Computed values

formula; symmetry; functional; volume per atom [Å3/atom]
TiMo2TaS8; P3m1; PBE+D3(BJ); 17.9